First-principles data

We ran r²SCAN+SOC on Ti3Zn2Ga (P4/mmm, tetragonal) (-1.5% isotropic strain within the (001) plane) and found that its average volume per atom is 15.1 Å³/atom.
When LiVCoAl (F-43m, cubic) (-1.2% isotropic strain within the (001) plane) is calculated with PBEsol, the average volume per atom is 11.4 Å³/atom.